Computed values

[PET-OMAD-S (machine-learned potential)] trigonal RhBa₂ (space group P3̄m1): heat of formation = -0.1 eV per atom